{"formula": "Pd2Si(10−11) covered by RuAl(110)", "xc": "r²SCAN+rVV10", "remark": "this method failed its lab check", "interfacial cleavage energy [J/m2]": 3.63, "W_adh (upper limit 2 × metal surface energy) [J/m2]": 3.63, "equilibrium wetting angle θeq [°]": 70}
{"formula": "Pm-3m HoHg(100)/Pnma Bi2S3(100) stack", "xc": "r²SCAN+rVV10", "shortest distance across the interface [Å]": 2.67, "interfacial dipole shift [eV]": 0.08}
{"formula": "P-62m Pd2Si(0001)/R-3m Sb2Te3(0001) stack", "xc": "r²SCAN+rVV10", "remark": "this method failed a lab check: work of separation", "work of separation (WoS) [J/m2]": 0.96}
{"formula": "VPt deposited on O-terminated diamond(111)", "xc": "r²SCAN with HSE06 band edges", "remark": "this method failed its lab check", "electron injection barrier [eV]": 3.44, "hole injection barrier [eV]": 1.86}
{"formula": "P63/mmc Zr(0001)/I-42d CuInSe2(101) stack", "xc": "r²SCAN+rVV10", "shortest distance across the interface [Å]": 2.61, "interfacial dipole shift [eV]": -0.76}
{"formula": "Mo-terminated Mo2B(001) covered by Ba(110)", "xc": "r²SCAN+rVV10", "interfacial cleavage energy [J/m2]": 1.91, "W_adh (upper limit 2 × metal surface energy) [J/m2]": 0.80, "equilibrium wetting angle θeq [°]": 0, "equilibrium interfacial distance d0 [Å]": 2.87}
{"formula": "NiSi2(110) contact to Si(110) with sulfur substituted for silicon at the interface", "case": "1.59×10¹⁴ atoms/cm²", "xc": "DFT (r2SCAN)", "remark": "an idealized interface; this method failed its lab check", "energy of segregation from the silicon interior to the interface [eV]": -1.32, "energy to transfer the dopant from the NiSi2 interior to the interface [eV]": -1.13, "partitioning energy (bulk NiSi2 minus bulk Si) [eV]": -0.19, "dopant-induced shift of the electron Schottky barrier [eV]": -0.09}
{"formula": "BeZr deposited on a-ZrO2", "xc": "DFT (r2SCAN)", "remark": "a learned potential made the glass", "work function of the metal surface exposed by separating the interface [eV]": 3.509, "unrelaxed work of separation [J/m2]": 4.050}
{"formula": "largely disordered LuV deposited on a-ZrO2, with 4.5 interfacial O atoms per nm²", "xc": "DFT (r2SCAN)", "remark": "a learned potential made the glass", "work function of the metal surface exposed by separating the interface [eV]": 3.207}
{"formula": "crystalline Pt3Al deposited on a-ZrO2, with 7 interfacial O atoms per nm²", "xc": "DFT (r2SCAN)", "remark": "a learned potential made the glass", "work function of the metal surface exposed by separating the interface [eV]": 5.792, "unrelaxed work of separation [J/m2]": 3.178}
{"formula": "YPd3 deposited on GaP(110)", "xc": "DFT (r2SCAN)", "γ_int [J/m2]": 0.44}
{"formula": "amorphous Ta0.8La0.2O2.3 on Ge", "xc": "r²SCAN with hybrid band edges", "remark": "a learned potential made the glass; this method failed its lab check", "conduction-edge offset (Ta0.8La0.2O2.3 minus Ge) [eV]": 2.191, "valence-edge offset (barrier for holes from Ge into Ta0.8La0.2O2.3) [eV]": 2.88}